Simulation summary

LDA predicts that rock-salt KCl has a compression modulus of 24 GPa. In the lab, it shows a bulk modulus of 17.35 GPa (NaCl structure, ultrasonic). r²SCAN gives NbRu2Al (P4/mmm) a resistivity ρ at 300 K of 13.8 μΩ cm. PBE predicts that hexagonal Ta2NbN3 (P-62m) has an atomic volume of 11.5 Å³ per atom. SCAN gives T2-MgAl2C2 (+0.8% (11-20) biaxial strain) (remark: doubtful) a direction-averaged hole mass mh (harmonic mean) of 0.612 m0.